Simulation summary

| crystal | space group | system | theory | remark | result |
|---|---|---|---|---|---|
| B2 NiAl | Pm-3m | - | DFT (PBE) | - | density of states within about 0.2 eV of the Fermi level 0.425 states/eV per atom; mean Fermi velocity 7.261 10⁵ m/s; Drude plasma energy (mean over directions) 7.174 eV; resistivity times mean free path, ρλ (mean over directions) 7.270 10⁻¹⁶ Ω m² |
| ZrSeTe | - | freestanding sheet, +0.8% in-plane uniaxial strain perpendicular to the shortest lattice vector | DFT (PBE) | - | density of states within about 0.2 eV of the Fermi level 0.259 states/eV per atom |
| orthorhombic CoFe | Cmmm | - | DFT (PBEsol) | doubtful | density of states within about 0.2 eV of the Fermi level 0.900 states/eV per atom; spin polarisation near the Fermi level -64.42 % |
| Mn6AlGaC2 | Fm-3m | -0.8% uniaxial strain along [111] | DFT (PBE) | doubtful | density of states within about 0.2 eV of the Fermi level 0.710 states/eV per atom |
| monoclinic WMo3 | P2/m | +4.5% [100] uniaxial strain | DFT (PBE) | - | density of states within about 0.2 eV of the Fermi level 0.591 states/eV per atom; mean Fermi velocity 6.686 10⁵ m/s; energy relative to the unstrained cell 25.91 meV/atom; uniaxial stress, positive in tension 11.31 GPa |
| alpha-MoB2 | - | +0.75% [0001]/[11-20] shear strain | AM05 | - | density of states within about 0.2 eV of the Fermi level 0.478 states/eV per atom; mean Fermi velocity 6.589 10⁵ m/s; energy relative to the unstrained cell 0.255 meV/atom; shear stress 1.287 GPa |
| hexagonal ThNi2 | P6/mmm | - | DFT (PBEsol) | - | density of states within about 0.2 eV of the Fermi level 1.107 states/eV per atom; mean Fermi velocity 2.901 10⁵ m/s; elastic constant C11 159.8 GPa; elastic constant C12 164.9 GPa; elastic constant C13 97.83 GPa; elastic constant C33 146.5 GPa |
| monoclinic NbCrP8 | C2 | in the VCrP8 lattice | TPSS | - | density of states within about 0.2 eV of the Fermi level 0.251 states/eV per atom |